compound, symmetry, case, theory, remark, result
(11-20) rhombohedral Cd1 Hg1 S1 Se1 surface, "R3m, rhombohedral", 4.2 Å thick film, PBEsol, -, mean NN distance 2.489 angstrom; distance between the top and bottom atomic planes of the slab 2.694 angstrom; shortest nearest-neighbor distance 2.452 angstrom
As4S3Se3, -, "neutral S vacancy (site 2 of 3) in a sheet, 30-atom cell", RPBE+D3, doubtful, electron affinity 4.26 eV